Calculated properties

formula; space group; theory; result
ordered W₁.₅Mo₁.₅Pt; P-4m2; PET-OMat-S (machine-learned potential); "c44 157.9 GPa; polycrystalline Poisson's ratio ν (Hill average) 0.338; longitudinal sound speed in the polycrystalline material 4.881 km s⁻¹; polycrystalline shear wave velocity 2.412 km s⁻¹; θ_D^el 321.8 K"
Ir₂NiSi₂; P-3m1; hybrid DFT (HSE06); formation energy per atom -0.7 eV per atom